- α-AlF3(01-12) with a single AlF3 ad-unit, reaction Al(CH3CN)2* + 3 F* → AlF3(CH3CN)2(g) at the added Al atom (originally bonded to 5 F), in-plane supercell area: 1.92 nm2: r2SCAN+rVV10 (remark: not checked against measurements; a state may be metastable) desorption energy of the etch product 4.06 eV